formula	symmetry	system	theory	rigid separation energy in the large-separation limit [J m⁻²]
Cu	No. 225	decohesion at a (111) layer of interstitial fluorine atoms, 1 F per 4 primitive in-plane unit cells (planar density 4.52 × 10¹⁴ cm⁻²), electrically neutral cell, fracture plane between layers initially 2.06 Å apart	r²SCAN	1.230